Computed values

When KHBr₂ (C2/c) (at the lattice parameters of KHI₂) is calculated with DD-RSH-CAM, the calculated band gap is 7.79 eV.

When CaLiAuAl (Cmc2₁) (at the lattice parameters of CaMgAuAl) is calculated with DFT-PBEsol, the density of states within about 0.2 eV of the Fermi level is 0.478 states/eV per atom.

We ran DFT-PBEsol on zinc-blende indium monobismuthide and found that its mean lattice thermal conductivity at 300 K is 5.736 W/(m K) and its mean lattice thermal conductivity at 300 K with a single isotope of each element is 5.739 W/(m K). Measurements on InBi (P4/nmm) find a thermal conductivity of 1.1 W/(m K).

We ran DFT-HSE06 on IrPS (P2₁3) (+3.6% strain along the [001] axis, no transverse cell relaxation) and found that its lowest optical phonon at the zone centre (negative if imaginary) is 135.6 cm⁻¹.

When K₂PtS₂ (Immm) ((010) biaxial strain, ε = +3%) is calculated with DFT-PBEsol (remark: without LO-TO splitting), the highest zone-center phonon frequency is 344 cm⁻¹.

When NiPt₅Fe₂ (I4/mmm) ((001) biaxial strain, ε = -3.6%) is calculated with r2SCAN+rVV10, the calculated band gap is 0.00 eV.

We ran PBEsol+D3(BJ) on Cs2KRbSe2 (P-4m2) and found that its volume is 41.4 Å³ per atom.

We ran DFT-HSE06 on CaScCu₂Sn₂ (P-3m1) (remark: without LO-TO splitting) and found that its highest zone-center phonon frequency is 225 cm⁻¹.

We ran LMBJ on Hg₂SiS₄ (I-4) and found that its calculated band gap is 2.13 eV.

We ran DFT-r2SCAN on CaCdGe (P4/nmm) and found that its formation energy is -0.52 eV per atom.

We ran MS0 on Sc2SSe2 (Immm) (+1.5% biaxial strain in the (001) plane) and found that its calculated smallest direct gap is 1.675 eV.

When lithium azide (I4/mcm) is calculated with optPBE-vdW, the lowest optical phonon at the zone centre (negative if imaginary) is -114.7 cm⁻¹.

When nickel monoboride (C2/m) is calculated with PET-OMat-S (machine-learned potential), the highest zone-centre vibration of the computed cell is 730.8 cm⁻¹.

We ran DFT-PBEsol on ZrGaTl₂ (I4/mmm) and found that its lowest optical phonon at the zone centre (negative if imaginary) is 48.18 cm⁻¹.

When hcp gold (P6₃/mmc) (starting from hexagonal close packing) is calculated with DFT-PBEsol, the calculated band gap is 0.00 eV. In experiments on Au (phase not stated), the band gap is 0 eV (a metal, no gap).

We ran PET-OMAD-S (machine-learned potential) on La₂PtZnSi₂ (P-6m2) and found that its volume is 21.7 Å³ per atom.